## barium gold germanide Ba<sub>2</sub>Au<sub>6</sub>Ge<sub>3</sub> (P31m, No. 157), neutral Ge antisite on the Au site (4-fold site), calculated in a cell of 33 atoms
hybrid DFT (HSE06) results
DOS near E<sub>F</sub> (about ±0.4 eV): 0.338 states/eV per atom

## Mg6IrZn (I4/mmm)
HSE12s results
DOS near E<sub>F</sub> (about ±0.4 eV): 0.272 states/eV per atom
VRH shear modulus G: 31.69 GPa
Hill Young's modulus E<sub>H</sub>: 80.10 GPa
elastic constant C<sub>11</sub>: 119.5 GPa
elastic constant C<sub>12</sub>: 16.78 GPa
elastic constant C<sub>13</sub>: 47.01 GPa

## GaIrCaSrO<sub>6</sub> (Cm, No. 8)
DFT (LDA) results
total magnetic moment per atom: 0.1 μ_B/atom

## MgGe<sub>2</sub>I<sub>6</sub> (C2/m, No. 12), 2D sheet, 1 layer thick
rVV10 results
electron affinity: 3.7 eV

## titanium niobium nitride Ti<sub>2</sub>Nb<sub>4</sub>N<sub>3</sub> (Cm, No. 8), Nb-site Hf (site 3 of 3), 1-in-12 replacement
hybrid DFT (HSE06) results
remark: doubtful: it includes the strain energy of another functional's geometry
ΔE<sub>sub</sub>: -0.1 eV

## Sc5Ag4Zn (P4/mmm), (110) surface, 9.5 Å film
DFT (r2SCAN) results
DOS near E<sub>F</sub> (about ±0.2 eV): 0.968 states/eV per atom

## CoPdNi<sub>2</sub> intermetallic (P-6m2, No. 187), Pd-site Fe, 1-in-9 replacement
r²SCAN+rVV10 results
remark: doubtful
net μ<sub>spin</sub> per cell: 37.75 Bohr magnetons

## BaHOI (Pnma, No. 62), Ba-site Cs, 6.25% Cs doping
DFT (r2SCAN) results
unit cell dimension a: 8.021 Å
b lattice parameter: 4.536 Å
length of lattice vector c: 11.32 Å
⟨d<sub>NN</sub>⟩ (dopant site, 3-fold coordination): 3.003 Å
per-atom volume change ΔV/V<sub>0</sub>: 1.206 %

## Ca4PbTe5 (I4/mmm), (100) surface, 9.0 Å film
vdW-DF2 results
electron affinity: 3.7 eV

## cobalt hafnium silicide Co<sub>2</sub>HfSi<sub>2</sub> (I4/mmm, No. 139), Hf-site In, 11.1% In doping
hybrid DFT (HSE06) results
DOS near E<sub>F</sub> (about ±0.4 eV): 0.277 states/eV per atom

## Mn<sub>3</sub>CuIn<sub>4</sub> intermetallic (I4/mmm, No. 139)
BEEF-vdW results
remark: not the ground state
formation energy: 0.2 eV atom⁻¹

## sodium chromium selenide NaCrSe<sub>2</sub> (P-3m1, No. 164), neutral Se vacancy, calculated in a cell of 36 atoms
HSE06+SOC results
net μ<sub>spin</sub> per cell: 29 Bohr magnetons
maximum site-projected spin moment: 3.571 Bohr magnetons
largest magnitude of the atomic orbital moment μ<sub>L</sub>: 0.046 Bohr magnetons